Computed values

Formula  Symmetry  System  Method  Remark  Result  expt.
TiRhCu2  I4/mmm  -  SCAN+rVV10  -  volume 12.8 Å³ per atom  -
L12 NbZn3  Pm-3m  -  LDA  -  density of states within about 0.2 eV of the Fermi level 0.324 states/eV per atom; mean Fermi velocity 5.750 10⁵ m/s  -
MgGaAlSeSTe2  P1  biaxially strained by +1.5% in the (010) plane  GW (G0W0 from r2SCAN)  -  calculated band gap 3.13 eV  -
ZnCd2C3N6  C2/m  under biaxial strain of +2% in the (010) plane, other dimensions fixed  r2SCAN  -  energy relative to the unstrained cell 8.832 meV/atom; mean in-plane stress, positive in tension 5.479 GPa  -
Ti4TaRh3  P4/mmm  -  r2SCAN+rVV10  -  formation energy -0.63 eV per atom  -
Ta2W2Mo  I4mm  -  HISS+SOC  -  volume 16.5 Å³ per atom  -
BN  Fmm2  -  HSE06  -  calculated band gap 4.68 eV  BN (phase not stated): band gap 6.4 eV (300 K, indirect)
ZrRu4Si3  P4/mmm  -  r2SCAN+rVV10  -  formation energy -0.73 eV per atom  -
MnPt  Pmma  -  r2SCAN-L  not the ground state; doubtful  mean Fermi velocity 7.578 10⁵ m/s  -
Zn3HgSSe2Te  Pmm2  -  Stillinger-Weber (force field)  -  volume 24.8 Å³ per atom  -
β′-MoO3  P21/c  -  PBEsol  -  lowest optical phonon at the zone centre (negative if imaginary) -38.55 cm⁻¹; mean electronic relative permittivity 6.195; long-wavelength refractive index (mean over directions) 2.489  MoO3 (Pnma): electronic permittivity 5.7, refractive index 2.3
CsNdO2  R-3m  at p = 4 GPa  r2SCAN  -  lowest optical phonon at the zone centre (negative if imaginary) 52.89 cm⁻¹  -
Ga3Al2P4As  R3m  -  GFN1-xTB (tight binding)  -  lowest optical phonon at the zone centre (negative if imaginary) 48.31 cm⁻¹  -
Sc2BiSbO8  Cmmm  -  PET-OMAD-S (machine-learned potential)  without LO-TO splitting  highest zone-center phonon frequency 705 cm⁻¹  -
WMo  Cmme  -  PBEsol  -  volume 15.5 Å³ per atom  -
In2PSb  P3m1  -  MACE-MPA-0 (machine-learned potential)  -  volume 31.1 Å³ per atom  -
TaAsO5  P4/nmm  -  LDA  doubtful  hole mass (harmonic mean over directions) 2.563 m_e  -
CdSb2S4  C2/m  -  HSE06+D3(BJ)  -  hole mass (harmonic mean over directions) 0.611 m_e; shear modulus (Hill average) 16.31 GPa; Young's modulus (Hill average) 42.53 GPa; highest zone-centre vibration of the computed cell 339.6 cm⁻¹; Poisson's ratio (Hill average) 0.303  -
MoPtAl2  P4/mmm  in the unit cell of MoCuAl2  r2SCAN  -  density of states within about 0.2 eV of the Fermi level 0.647 states/eV per atom; mean Fermi velocity 3.066 10⁵ m/s  -
CsNa2InCl6  R3  -  PET-OMat-S (machine-learned potential)  -  shear modulus (Hill average) 5.25 GPa; Young's modulus (Hill average) 14.04 GPa; elastic constant C11 22.49 GPa; elastic constant C12 10.52 GPa; elastic constant C13 9.28 GPa; elastic constant C33 25.66 GPa  -
NdCu2Ge2  I4/mmm  -  PBEsol  -  density of states within about 0.2 eV of the Fermi level 1.234 states/eV per atom; spin polarisation near the Fermi level 75.58 %; largest spin moment on one atom 3.203 μB  -
GaSnSb  P-3m1  -1.5% [1-100] uniaxial strain  r2SCAN  -  volume 31.1 Å³ per atom  -
Sr2Ir2AlSi  P4mm  -1.5% biaxial strain in the (001) plane  vdW-DF-cx  -  volume 22.4 Å³ per atom  -
ZnGe  Cm  -  PBEsol  -  density of states within about 0.2 eV of the Fermi level 0.456 states/eV per atom  -